{"formula": "Sr2MnPd3Sb4", "sg": "P-4m2", "xc": "r2SCAN meta-GGA", "C44 [GPa]": 17.5}
{"formula": "Zn4B6O12Se", "sg": "No. 217", "case": "temp. 300 K", "xc": "r2SCAN meta-GGA", "cutoff frequency for 50% of the phonon heat transport in 100 nm grains [1/cm]": 104, "cutoff frequency for 90% of the phonon heat transport in 100 nm grains [1/cm]": 598}
{"formula": "NiTeF2", "sg": "R-3m", "xc": "r2SCAN meta-GGA", "mean-field critical temperature [K]": 13, "θCW [K]": 13}
{"formula": "AuSc6O12", "sg": "R-3", "case": "197Au Mössbauer spectrum", "xc": "r2SCAN meta-GGA", "Mössbauer quadrupole splitting of gold [mm/s]": 0.60, "EFG Vzz (Au) [×10²¹ V/m²]": 5.66, "EFG asymmetry (Au)": 0.00}
{"formula": "Au2Zn3Al", "sg": "No. 63", "xc": "r2SCAN meta-GGA", "EFG Vzz (Au) [×10²¹ V/m²]": 4.62, "EFG asymmetry (Au)": 0.86, "magnitude of the Au quadrupole coupling constant [MHz]": 61.0, "highest Au NQR frequency [MHz]": 34.0}
{"formula": "cesium antimony iodide (Cs3Sb2I9)", "sg": "No. 164", "xc": "revTPSS", "formation energy from the elements [eV atom⁻¹]": -0.95}
{"formula": "Hf4NiCuP2", "sg": "No. 6", "xc": "r2SCAN meta-GGA", "distance to the convex hull [meV per atom]": 4}
{"formula": "Mg4IrPd3", "sg": "No. 123", "xc": "r2SCAN meta-GGA", "EFG Vzz (Ir) [×10²¹ V/m²]": 7.81, "EFG asymmetry (Ir)": 0.00, "magnitude of the Ir quadrupole coupling constant [MHz]": 154, "highest Ir NQR frequency [MHz]": 77.1}
{"formula": "skutterudite LaOs4As12", "case": "189Os Mössbauer spectrum", "xc": "r2SCAN meta-GGA", "Os quadrupole interaction eQV_zz [mm/s]": 9.57, "EFG Vzz (Os) [×10²¹ V/m²]": 13.4, "EFG asymmetry (Os)": 0.00}
{"formula": "MgNi9In2", "sg": "R-3m", "xc": "r2SCAN + SOC", "MCA constant [MJ/m³]": -0.31, "magnetocrystalline anisotropy (MCA) [meV per magnetic atom]": -0.038}
{"formula": "MgCd7O8", "sg": "No. 156", "case": "V_{O}, 1b position, fractional coordinates 1/3, 2/3, 0.89", "xc": "r2SCAN with HSE06 band edges", "remark": "further charges may be stable", "transition level ε(2+/0) measured from the VBM [eV]": 1.17, "transition level ε(2+/0) measured down from the CBM [eV]": 0.29}
{"formula": "TiNb2Te2Se4", "sg": "No. 8", "xc": "r2SCAN+rVV10", "magnetic moment [Bohr magnetons per atom]": 0.19}